Within G0W0@ωB97X-D3(BJ)//ωB97X-D3(BJ), gaseous BFBr2 (name: dibromofluoroborane) (remark: not checked against measurements) is found to have a negative of the energy of occupied level 10 relative to vacuum, counted from the highest, degenerate levels grouped of 24.8 eV, a negative of the energy of occupied level 11 relative to vacuum, counted from the highest, degenerate levels grouped of 25.5 eV and a negative of the energy of occupied level 12 relative to vacuum, counted from the highest, degenerate levels grouped of 38.8 eV.
Within G0W0@ωB97X-D3(BJ)//ωB97X-D3(BJ), gaseous pyrimidine (remark: not checked against measurements) is found to have a negative of the energy of occupied level 10 relative to vacuum, counted from the highest, degenerate levels grouped of 21.5 eV, a negative of the energy of occupied level 11 relative to vacuum, counted from the highest, degenerate levels grouped of 21.5 eV, a negative of the energy of occupied level 12 relative to vacuum, counted from the highest, degenerate levels grouped of 25.3 eV, a negative of the energy of occupied level 13 relative to vacuum, counted from the highest, degenerate levels grouped of 27.7 eV and a negative of the energy of occupied level 14 relative to vacuum, counted from the highest, degenerate levels grouped of 30.5 eV.